[vdW-DF3-opt2] GaB₄P₄Sb (Imm2): D(E) averaged from about 0.2 eV below to about 0.2 eV above E_F = 0.034 states/eV per atom
[mBEEF] CaLa₂Zn₆ (P6/mmm), -1.5% uniaxial strain parallel to [0001]: D(E) averaged from about 0.2 eV below to about 0.2 eV above E_F = 0.688 states/eV per atom
[SCAN] Sn2C3 (R3m), at 2 GPa: D(E) averaged from about 0.2 eV below to about 0.2 eV above E_F = 0.163 states/eV per atom
[r2SCAN meta-GGA] FeMn2PtNi4 (Pmmm) (remark: not the ground state): D(E) averaged from about 0.2 eV below to about 0.2 eV above E_F = 0.425 states/eV per atom, spin polarization ratio near the Fermi energy = -25.65 %, G_Hill = 83.63 GPa, E_Hill = 218.1 GPa, maximum local spin moment = 3.763 μ_B, Hill-averaged Poisson ratio = 0.304
[DFT-LDA] ZnSiN₂ (P6̄m2): D(E) averaged from about 0.2 eV below to about 0.2 eV above E_F = 0.257 states/eV per atom, Fermi velocity averaged over the Fermi surface = 5.397 10⁵ m/s
[mTASK] Ba₂IrAu (R3m), (0001) in-plane biaxial strain of -2.4% (remark: doubtful: the average over energy may be far from the value at the Fermi level itself, and can even change the other way): D(E) averaged from about 0.2 eV below to about 0.2 eV above E_F = 0.562 states/eV per atom
[r2SCAN meta-GGA] Mn₂Co₄AlSn (R3̄m), constrained to the Mn₂Co₄AlGe lattice: D(E) averaged from about 0.2 eV below to about 0.2 eV above E_F = 0.393 states/eV per atom, spin polarization ratio near the Fermi energy = 58.21 %, G_Hill = 129.2 GPa, E_Hill = 332.3 GPa, elastic constant C11 = 465.0 GPa, elastic constant C12 = 170.0 GPa
[HSE06 hybrid DFT] Ti₅Mo₂ (I4/mmm): D(E) averaged from about 0.2 eV below to about 0.2 eV above E_F = 1.007 states/eV per atom
[DFT (PBEsol)] Lu₂InGa (P4/mmm) (remark: doubtful): D(E) averaged from about 0.2 eV below to about 0.2 eV above E_F = 0.584 states/eV per atom, Fermi velocity averaged over the Fermi surface = 4.397 10⁵ m/s
[DFT (PBEsol)] Cu3AsS4 (I-42m), at 6 GPa: D(E) averaged from about 0.2 eV below to about 0.2 eV above E_F = 0.099 states/eV per atom
[DFT (PBEsol)] Pd2CuGa (P4/mmm), +0.8% biaxial strain in the (001) plane: D(E) averaged from about 0.2 eV below to about 0.2 eV above E_F = 0.188 states/eV per atom, Fermi velocity averaged over the Fermi surface = 6.377 10⁵ m/s, strain energy = 0.844 meV per atom, half-trace of the in-plane stress tensor (compression negative) = 1.375 GPa
[LDA (VWN)] AuCu (Pm3̄m), (001) in-plane biaxial strain of +2.4%: D(E) averaged from about 0.2 eV below to about 0.2 eV above E_F = 0.310 states/eV per atom, Fermi velocity averaged over the Fermi surface = 10.41 10⁵ m/s
[DFT (PBEsol)] CaFe₂Si₂ (I4/mmm), 2 GPa: D(E) averaged from about 0.2 eV below to about 0.2 eV above E_F = 0.819 states/eV per atom, spin polarization ratio near the Fermi energy = -45.54 %, maximum local spin moment = 0.802 μ_B
[DFT (PBEsol)] NdRu₂CP (Cmcm): D(E) averaged from about 0.2 eV below to about 0.2 eV above E_F = 1.269 states/eV per atom, spin polarization ratio near the Fermi energy = 67.31 %, maximum local spin moment = 2.920 μ_B
[revTPSS] delta-HfN, -1.2% uniaxial strain parallel to [111]: D(E) averaged from about 0.2 eV below to about 0.2 eV above E_F = 0.299 states/eV per atom, Fermi velocity averaged over the Fermi surface = 10.86 10⁵ m/s, strain energy = 1.732 meV per atom, uniaxial normal stress (compression negative) = -3.958 GPa
[v2-sregTM] Sr₂AgAuBi₂ (P4̄m2), -1% uniaxial strain parallel to [100]: D(E) averaged from about 0.2 eV below to about 0.2 eV above E_F = 0.081 states/eV per atom
[MGGAC] MgScPt₄Ge₂ (Amm2): D(E) averaged from about 0.2 eV below to about 0.2 eV above E_F = 0.314 states/eV per atom
[TPSS] BaSn (P63/mmc) (remark: doubtful): D(E) averaged from about 0.2 eV below to about 0.2 eV above E_F = 1.002 states/eV per atom, Fermi velocity averaged over the Fermi surface = 4.102 10⁵ m/s
[N12-SX] trigonal BaSi₂, (112̄0) in-plane biaxial strain of +0.75%: D(E) averaged from about 0.2 eV below to about 0.2 eV above E_F = 0.213 states/eV per atom, Fermi velocity averaged over the Fermi surface = 6.801 10⁵ m/s
[r2SCAN meta-GGA] NdYIn₂Al₄ (P4/mmm): D(E) averaged from about 0.2 eV below to about 0.2 eV above E_F = 0.509 states/eV per atom, spin polarization ratio near the Fermi energy = 17.92 %, G_Hill = 56.58 GPa, E_Hill = 133.1 GPa, elastic constant C11 = 141.4 GPa, elastic constant C12 = 36.52 GPa
[mBEEF] Cu2GeP2 (I-42d), on the lattice of Cu2SiP2: D(E) averaged from about 0.2 eV below to about 0.2 eV above E_F = 0.035 states/eV per atom
[DFT (PBEsol)] CsHg₄Bi₃ (P4/mmm) (remark: doubtful): D(E) averaged from about 0.2 eV below to about 0.2 eV above E_F = 0.463 states/eV per atom
[MS-PBEl] SrO₄ (C2/c): D(E) averaged from about 0.2 eV below to about 0.2 eV above E_F = 0.981 states/eV per atom
[r2SCAN meta-GGA] K₂FeRuO₆ (R3m): D(E) averaged from about 0.2 eV below to about 0.2 eV above E_F = 0.161 states/eV per atom, spin polarization ratio near the Fermi energy = 14.90 %, maximum local spin moment = 1.707 μ_B